Computed values

1. ordered BeZn2STe1.5Se0.5 in C2, no. 5: vdW-DF3-opt1 (remark: doubtful: it includes the strain energy of another functional's geometry) mixing energy relative to BeZn2SSe2 and BeZn2STe2 in the Imm2 structure 6.938 meV/atom